First-principles data

- Ga6PAs5 in Pm, Bi substituting for As (site 3 of 5), 1 in 10: GAM calculated widest band gap in the vicinity of the Fermi level 0.359 eV, calculated gap between the highest occupied and lowest unoccupied levels 0.359 eV
- Cs2HfBrI5 in I4mm, Cl substituting for Br, 1 in 4: r2SCAN substitution energy E$_{sub}$ -0.4 eV
- Ba$_2$BrF$_2$I in P4mm, neutral Br vacancy, simulation box of 24 atoms: MS1 total magnetization of the cell 0.999 Bohr magnetons, maximum local spin moment 0.016 Bohr magnetons
- I$_6$Mg$_2$V in P-1, substitutional Br on the I site (next to 3 Mg), 1 out of 24: BEEF-vdW substitution energy E$_{sub}$ -0.6 eV
- As$_3$La$_2$Pd$_4$Te in C222, substitutional Si on the As site (5-fold site), 1 out of 9: HSE06 density of states N(E) averaged over approximately E$_F$ ± 0.4 eV 0.324 states/eV per atom
- Al$_6$CuTa in P4/mmm, neutral Al-on-Ta antisite, relative to the pure elements, supercell of 32 atoms: HSE06 (remark: doubtful: it includes the strain energy of another functional's geometry) ΔE$_f$ 0.8 eV
- MnAgAl2 in P4/mmm, (110) surface, 5.9 Å film: MS-B86bl (remark: doubtful) density of states N(E) averaged over approximately E$_F$ ± 0.2 eV 0.449 states/eV per atom, near-E$_F$ spin polarization -24.47 %
- ordered Cd$_{0.6}$Zn$_{0.4}$Se$_{0.2}$Te$_{0.8}$ in Imm2, (010) surface, 4.4 Å slab: HISS ionization potential 6.0 eV
- BiInMnZr$_6$ in P-6: PET-OMat-S (machine-learned potential) shear modulus (VRH average) 41.43 GPa, Young's modulus E in the Hill approximation 108.1 GPa, highest zone-center phonon frequency of the computed cell 201.6 1/cm, enthalpy of mixing ΔH$_{mix}$ from the P-62m end members Zr$_6$MnIn$_2$ and Zr$_6$MnBi$_2$ 0.558 meV per atom, ν (Hill average) 0.304, polycrystalline longitudinal elastic wave velocity v$_l$ 4.362 km/s
- Al$_2$NP in Cm: r2SCAN minimum nearest-neighbour distance 1.885 Å
- Ag$_3$Hg$_5$Sc$_2$Y$_2$ in P1: r2SCAN (remark: doubtful: it includes the strain energy of another functional's geometry) enthalpy of formation -0.3 eV/atom
- CIn$_2$NV$_4$ in P-3m1, substitutional B on the N site, 1 out of 4: PBEsol density of states N(E) averaged over approximately E$_F$ ± 0.4 eV 0.719 states/eV per atom
- PtTa$_5$W$_4$ in P4/mmm, (101) surface, 12.7 Å slab: LDA workfunction 3.6 eV
- wolframite-type magnesium molybdate, substitutional Sn on the Mg site, 1 out of 4: mBEEF (remark: doubtful: it includes the strain energy of another functional's geometry) substitution energy E$_{sub}$ 4.6 eV
- Mg3Cu8Zn in Cm, neutral Cu vacancy (site 5 of 6), 36-atom cell, from the pure elements: r2SCAN ΔE$_f$ 1.1 eV
- As$_2$Ga$_3$Sb in P31m, (10-10) surface, 6.2 Å slab: PBEsol ionization potential 5.2 eV
- BaPdSi$_3$ in I4mm, (100) surface, 6.6 Å slab: PBEsol calculated band gap 0.0 eV
- AlV$_3$ in Fm-3m: PET-OMAD-S (machine-learned potential) enthalpy of formation -0.1 eV/atom
- RhPt3 in R-3m, (11-20) surface, 5.5 Å film: r²SCAN+SOC (remark: doubtful: it includes the strain energy of another functional's geometry) surface energy σ 2.2 J/m²
- HInK in R-3m, substitutional Na on the K site, 1 out of 8: PET-MAD-S 1.6 (machine-learned potential) substitution energy E$_{sub}$ 0.4 eV
- Cl$_8$NW$_2$ in P-1, substitutional F on the Cl site (site 4 of 4), 1 out of 24: rVV10 substitution energy E$_{sub}$ -1.8 eV
- BaGa$_2$IrPt in P4/nmm, (100) surface, 10.9 Å slab: HSE06 (remark: doubtful: it includes the strain energy of another functional's geometry) surface energy σ 1.0 J/m²
- GeInPt$_5$ in P4/mmm, substitutional Cu on the Pt site (12-fold site), 1 out of 20: r²SCAN+SOC density of states N(E) averaged over approximately E$_F$ ± 0.4 eV 0.365 states/eV per atom
- MnFePtNi3 in P4mm: MACE-MPA-0 (machine-learned potential) minimum optical phonon frequency ω$_{min}$ at the Γ point (imaginary modes negative) 80.30 1/cm